compound  space group  theory  calculated direct band gap [eV]
ScAuO2  P63/mmc  LDA  1.868